formula; space group; case; functional; remark; substitution energy [eV]
Rb2TaF2Br4; C2/m; Te substituting for Br (site 2 of 2), 1 in 16; DFT (r2SCAN); -; 1.18
LiNbO3-type zinc tin trioxide; R3c; Ir replacing Sn (IrSn), 1 in 8; SevenNet-l3i5 (machine-learned potential); -; 3.68
tetragonal La2RuPt3P4; P-4m2; Sc replacing La (ScLa), 1 in 8; r2SCAN+SOC; -; 1.52
tetragonal V2Ru; I4/mmm; Fe replacing Ru (Fe(Ru)), 1 in 9; hybrid DFT (HSE06); doubtful: it includes the strain energy of another functional's geometry; 2.15
cubic PdAl2; Fm-3m; Zr replacing Al (ZrAl), 1 in 16; hybrid DFT (HSE06); doubtful: it includes the strain energy of another functional's geometry; 0.83
tetragonal WMo2Cr; P4/mmm; Nb replacing Mo (NbMo), 1 in 16; rev-vdW-DF2; doubtful: it includes the strain energy of another functional's geometry; -0.21
trigonal TiIrSi; P31m; Mn replacing Ti (MnTi), 1 in 9; SOGGA11; -; 1.49
SrPdBi2O6; R3; Te substituting for Bi (site 2 of 2), 1 in 8; hybrid DFT (HSE06); doubtful: it includes the strain energy of another functional's geometry; 0.81
triclinic TeSe3O; P1; Bi replacing Se (BiSe) (site 4 of 6), 1 in 18; DFT (PBEsol); -; 0.74
hexagonal digallium trisulfide; -; Na replacing Ga (NaGa) (site 2 of 2), 1 in 12; hybrid DFT (HSE06); -; 0.68
Ni2Cu3Al3; P-62m; In substituting for Al, 1 in 9; DFT (PBEsol); -; 1.21
trigonal Ga3AlP3Sb; P3m1; Ge replacing Ga (GeGa) (site 2 of 6), 1 in 18; DFT (r2SCAN); -; 1.36
hexagonal NbMoSe2Te2; P-6m2; Sb replacing Nb (SbNb), 1 in 4; rev-vdW-DF2; -; 3.27
monoclinic In4NP2As; Pm; Si replacing As (SiAs), 1 in 4; DFT (r2SCAN); -; 1.78
chalcopyrite CuBSe2; I-42d; S substituting for Se, 1 in 16; DFT (r2SCAN); -; -0.47
monoclinic Cd3SSe2; Cc; As replacing S (AsS), 1 in 6; PET-OMat-S (machine-learned potential); -; 1.79
cubic RhPtGe; F-43m; Ni replacing Rh (NiRh), 1 in 8; DFT (r2SCAN); -; 0.54
trigonal TiPdTe4; P-3m1; Co replacing Pd (CoPd), 1 in 4; rVV10; -; 0.12
tetragonal La4Si2Sb; I-42d; Bi replacing Si (BiSi), 1 in 8; DFT (PBEsol); -; -0.68
1T-titanium(IV) selenide; -; Pb replacing Ti (PbTi), 1 in 9; hybrid DFT (HSE06); doubtful: it includes the strain energy of another functional's geometry; 4.52
Na4GeO4; P-1; H substituting for O (site 2 of 4), 1 in 16; hybrid DFT (HSE06); -; 5.62
orthorhombic SrPdCuAsSb; Cmme; Ge replacing As (GeAs), 1 in 6; DFT (r2SCAN); doubtful: it includes the strain energy of another functional's geometry; 0.38
Ti2RuAu; P4/mmm; Hf substituting for Ti, 1 in 16; DFT (r2SCAN); -; -0.11
spinel GeCu2O4; I41/amd; Nb replacing Cu (NbCu), 1 in 8; SOGGA; doubtful: it includes the strain energy of another functional's geometry; -4.90
monoclinic KAsSe2; Cc; Cl replacing Se (ClSe) (site 2 of 4), 1 in 16; PBEsol+D3(BJ); doubtful: it includes the strain energy of another functional's geometry; -0.42
monoclinic CaCrF5; C2/c; Br replacing F (BrF) (site 2 of 3), 1 in 20; DFT (r2SCAN); -; 3.49
triclinic InGa3PAs3; P1; Be replacing Ga (BeGa) (next to 3 As and 1 P), 1 in 12; PET-OMat-S (machine-learned potential); -; 0.44
tetragonal Hf3Si2; P4/mbm; Ru replacing Hf (RuHf) (4-fold site), 1 in 24; DFT (PBEsol); -; 0.44
tetragonal In3S4; I41/amd; Cd replacing In (CdIn) (6-fold site), 1 in 12; DFT (PBEsol); -; -0.53
triclinic Ca2Pt2Ga; P-1; Al replacing Ga (AlGa), 1 in 6; hybrid DFT (HSE06); -; -0.20
orthorhombic CsYZnTe3; Cmcm; As replacing Te (AsTe) (6-fold site), 1 in 18; BEEF-vdW; doubtful: it includes the strain energy of another functional's geometry; 1.69
tetragonal Zr3ZnIn2; P4/mmm; Ag replacing In (AgIn), 1 in 18; hybrid DFT (HSE06); -; 0.80